Simulation summary

crystal & symmetry & case & functional & surface formation energy [J/m2] \\
\hline
TiCoAs & Pnma & (210) surface, ending in As over Ti & r2SCAN & 1.68 \\